DFT results

TbCoO3 (Pnma)
functional: r²SCAN+U
remark: 4f levels left out
∂E_g/∂p: 4.5 meV/GPa
calculated band-gap deformation potential dE_g/d ln V: -1.00 eV
calculated logarithmic volume derivative of the minimum direct bandgap: -0.79 eV
bulk modulus under hydrostatic loading: 220 GPa

YMg5Rh6 (Cmmm)
functional: DFT (r2SCAN)
interband ε_2 at 0.5 eV: 69
interband ε_2 at 0.75 eV: 41
interband ε_2 at 1 eV: 24
interband ε_2 at 1.25 eV: 14
interband ε_2 at 1.5 eV: 13
interband ε_2 at 2 eV: 15

cerium thorium silicide Ce2ThSi6 (P6/mmm)
functional: DFT (r2SCAN)
calculated band-gap energy (incl. SOC): 0.00 eV

CaMg2TeO6 (R3)
functional: DFT (r2SCAN)
valence-band separation E_v1 − E_v2: 0.01 eV

Ti-Mo-Rh compound Ti4MoRh3 (I4/mmm)
functional: DFT (r2SCAN)
Bader partial charge averaged over Ti sites: 1.38 e
Bader partial charge averaged over Mo sites: -0.88 e
Bader partial charge averaged over Rh sites: -1.55 e

C8H5ClN2O (P2_1/c)
functional: r²SCAN+rVV10
calculated smallest direct gap: 2.49 eV

La6Bi2SbTe3 (C2/m)
functional: r²SCAN+rVV10
minimum La–Sb interatomic distance: 3.21 Å
minimum La–Bi interatomic distance: 3.26 Å
minimum La–Te interatomic distance: 3.27 Å

Sc3Co8Al (R3m)
functional: DFT (r2SCAN)
enthalpy of formation: -0.27 eV/atom

SrGeMoO5 (C2/c)
functional: r²SCAN+U
electric field gradient V_zz at Sr: 9.72 ×10²¹ V/m²
η of the EFG at Sr: 0.03
abs(C_Q) for Sr: 71.7 MHz
max. NQR freq. (Sr): 11.9 MHz
electric field gradient V_zz at Ge: 1.98 ×10²¹ V/m²
η of the EFG at Ge: 0.08

potassium mercury fluoride KHg2F8 (P-1)
functional: DFT (r2SCAN)
net magnetization: 0.00 μ_B/atom

PuAu2Zn3 (P6/mmm)
functional: DFT (r2SCAN)
interband ε_2 at 0.5 eV: 80
interband ε_2 at 0.75 eV: 55
interband ε_2 at 1 eV: 41
interband ε_2 at 1.25 eV: 32
interband ε_2 at 1.5 eV: 22
interband ε_2 at 2 eV: 15

Li6CaI8 (Fm-3m)
functional: r²SCAN shifted to the HSE06 gap + SOC
direct absorption onset at α = 10 μm⁻¹: 5.40 eV
linear absorption coefficient (direct transitions, 589 nm): 0.00 per μm
ideal PCE at 0.5 μm absorber thickness (direct transitions only): 0.0 %